DFT results

WC gives MnFe₈ (I4/mmm) a net magnetic moment μ of 1.92 μ_B/atom.
DFT-r2SCAN gives Ge substituting for In in InSn3 (I4/mmm) (1 in 8) a ΔE_sub of 0.61 eV.
DFT-PBEsol predicts that the (110) surface of MgScZr (I4mm) (11.3 Å film) has a DOS within ~0.2 eV of E_F of 1.201 states/eV per atom.
r²SCAN+rVV10 predicts that Fe₆In₂Sn₃Pb (Imm2) (remark: not the ground state; doubtful: it includes the strain energy of another functional's geometry) has a ΔE_f of 0.10 eV per atom.
DFT-PBEsol predicts that CaYSe₂F (100) (P4/nmm) (d_slab = 4.0 Å) has a conduction band minimum below the vacuum level of 3.68 eV.
r²SCAN+SOC predicts that neutral v_P (next to 3 Al and 3 In) in In₃AlP₄ (R3̄m) (cell size N_atoms = 32) has a DOS within ~0.4 eV of E_F of 0.289 states/eV per atom.
vdW-DF3-opt1 predicts that a thin (001)-oriented layer of TaMoB (thickness t ≈ 8 Å (ordered-cell indices)) has a work function φ of 4.12 eV.
DFT-r2SCAN gives MnFe₂Co₃ (Cmmm) a ΔE_f of -0.09 eV per atom.
LAK predicts that Bi_Te (next to 6 Li and 3 Na) in NaLiTe (P6̄2m) (1 out of 9) has a net μ_spin per cell of 1 Bohr magnetons and a maximum site-projected spin moment of 0.292 Bohr magnetons.
HSEsol predicts that Mg₃SSe₂ (Immm) has a calculated band gap of 2.83 eV.
r²SCAN+D3(BJ)-ATM predicts that neutral N_C (site 2 of 2) in Ta₄WC₂N₃ (Cm) (30-atom cell, chemical potentials of the pure elements) has a defect formation energy of -1.94 eV.
DFT-PBEsol predicts that Ba₈Ca (100) (I4/mmm) (d_slab = 12.8 Å) has a surface formation energy of 0.44 J m⁻².
DFT-r2SCAN predicts that P_As in UCu₂As₂ (P3̄m1) (1 out of 18) has a DOS within ~0.4 eV of E_F of 0.556 states/eV per atom, an electron spin polarization in an energy window around E_F of 60.67 %, a net μ_spin per cell of 18.54 Bohr magnetons and a maximum site-projected spin moment of 2.078 Bohr magnetons.
DFT-HSE06 predicts that neutral v_Sn in Ba₃SnS₄ (Pmm2) (32-atom cell, chemical potentials of the pure elements) has a defect formation energy of 0.25 eV.
PET-OMat-S (machine-learned potential) predicts that the (100) surface of Sc2RuZn4 (P4/nmm) (16.7 Å film) has a surface formation energy of 1.30 J m⁻².
HISS gives neutral v_Ga in In₃GaSe₄ (R3m) (cell size N_atoms = 32) (remark: doubtful) a net μ_spin per cell of 0.500 Bohr magnetons and a maximum site-projected spin moment of 0.065 Bohr magnetons.